Computed values

Q: What does GGA-PBE give for CoCr2O4 [F-43m] (-1.5% biaxial strain in the (111) plane)?
A: The net magnetic moment μ is 0.9 Bohr magnetons per atom.
In experiments on unstrained CoCr2O4 (spinel, Fd-3m), the saturation moment per atom is 0.0257 μB (4 K).

Task: estimate the GGA-PBE result for SnMgCu<sub>2</sub>S<sub>4</sub> [#82] (+1% biaxial strain in the (001) plane).
Answer: mean atomic volume 21 Å^3/atom